DFT results

crystal & space group & system & functional & remark & E_f [eV atom⁻¹] \\
\hline
NbWS2Se2 & No. 25 & - & PBE+D3(BJ) & - & -0.9 \\
Zn6GaAl3O12 & No. 8 & - & r²SCAN+D3(BJ)-ATM & doubtful: it includes the strain energy of another functional's geometry & -2.2 \\
NaLaOSe & No. 160 & - & RPBE & doubtful: it includes the strain energy of another functional's geometry & -2.0 \\
W2Se3Te & Pmc21 & - & PET-OMat-S+D3(BJ) (machine-learned potential) & - & -0.4 \\
Ag2In2TeSe3 & No. 42 & - & DFT-PBEsol & - & -0.3 \\
Ga2Al4SbPAs4 & C222 & - & DFT-r2SCAN & doubtful: it includes the strain energy of another functional's geometry & -0.5 \\
Al3InO6 & No. 8 & - & SevenNet-l3i5 (machine-learned potential) & - & -2.6 \\
Sr2ZrRuO6 & No. 87 & - & DFT-PBEsol & - & -2.7 \\
CdSn5O6 & Pm & sheet, 1 layer & PBE+D3(BJ) & - & -1.1 \\
Fe5Co4Ni & No. 123 & - & DFT-PBEsol & - & 0.0 \\
V2WC3 & No. 190 & - & AM05 & doubtful: it includes the strain energy of another functional's geometry & -0.2 \\
Sc2Ge2Sb2Te3Se5 & No. 6 & - & DFT-PBE & doubtful: it includes the strain energy of another functional's geometry & -0.6 \\